{"compound": "a 2-atom Pd cluster on bare InP(110)", "system": "lowest form found, including any reaction with the surface", "method": "r²SCAN+rVV10", "remark": "this method missed its lab check; an atom lies within the surface; it reacts with the surface, and a lower structure may well be missing; this method wrongly makes the bulk metal magnetic", "E_form per atom (vs. bulk metal) [eV]": 0.43}
{"compound": "initially bare Si(111), with adatoms and rest atoms (2×2), then modified (added H: 15.6 per nm²)", "system": "recoil ejection of SiH3 from the surface, single trajectory, recoil energy 3.928 eV, whole SiH3 group kicked along the outward surface normal, 1 Si–Si bond to the surface, group's Si atom 0.73 Å below the topmost atom, 1.54 nm² cell, 0 K", "method": "r²SCAN molecular dynamics", "PE gain (t = 12.38 fs) [eV]": 0.80, "PE gain (t = 22.9 fs) [eV]": 1.54, "PE gain (t = 38.3 fs) [eV]": 2.27, "PE gain (t = 60.3 fs) [eV]": 2.95, "PE gain (t = 93.3 fs) [eV]": 3.53}
{"compound": "the reaction CH2OH* → CH2* + OH* on Al/Cu-terminated θ-CuAl2(101)", "method": "optB88-vdW//rev-vdW-DF2", "remark": "not checked against measurements", "reaction energy with each species adsorbed separately [eV]": -1.14}
{"compound": "gas-phase abstraction Hf(N(CH3)2)3Cp + OH → Hf(CH3NCH2)(N(CH3)2)2Cp + H2O", "method": "ωB97X-D3(BJ)", "q_Hf (Hirshfeld, product 1) [e]": 0.60, "new O–H bond length in the second product [Å]": 0.96, "O–H Mayer bond order in the second product (new bond)": 1.00, "Hirshfeld charge of the oxygen atom in the second product [e]": -0.33}